Compound; Symmetry; Case; Method; Remark; Result
MgHf3N4; C2/m; (201) surface; r²SCAN; -; work function 3.0 eV
cubic Ta4Sr3O12; Im-3m, no. 229; -; r²SCAN, for the best-conducting or the mean polarisation; -; energy of the lowest plasmon for the best-conducting or the mean polarisation 1.96 eV
tetragonal SnZn2GeP4; I-4, no. 82; -; r²SCAN; -; lattice thermal conductivity in its best direction at 300 K by the Boltzmann equation in r2SCAN 32.72 W/(m K)
rhombohedral Ir3Y; R-3m, no. 166; -; r²SCAN; -; volume 18 Å³/atom
tetragonal ZnLaAsO; P4/nmm, no. 129; temperature: 300, grain: 20; Boltzmann equation in PET-MAD, on a structure that the potential relaxed and DFT didn't; -; mean lattice thermal conductivity in grains of 20 nm at 300 K by the Boltzmann equation in a learned potential 2.82 W/(m K)
tetragonal SnTi2PbO6; P4/mmm, no. 123; -; HSE; -; theoretical band gap 2.0 eV
orthorhombic AlLa3C3; Pmma, no. 51; -; r²SCAN; -; formation energy -0.4 eV/atom
tetragonal WTi2B2; P4/mbm, no. 127; -; r²SCAN; -; phonon-limited resistivity at 300 K along the best direction 7.74 μΩ cm
Ca2YNbO6; P21/c; -; HSE; -; net magnetic moment 0.0 μB/atom
rhombohedral Ba2N; R-3m, no. 166; -; r²SCAN, with independent particles; -; "film's extinction coefficient k at 193 nm 1.22; film's refractive index n at 193 nm 1.38"
tetragonal Mo2N; I41/amd, no. 141; -; r²SCAN, for the best-conducting or the mean polarisation; above a zero of ε1 at 1.40 eV that is too damped to count; energy of the lowest plasmon for the best-conducting or the mean polarisation 13.52 eV
tetragonal TlPd6Mn; I4mm, no. 107; -; r²SCAN; the magnetic order is undecided; "largest atomic moment 4.21 μB; magnetisation 0.47 T; size of the spin polarisation at Fermi level 46 %; lead of parallel spins over the best other order 1 meV per magnetic atom"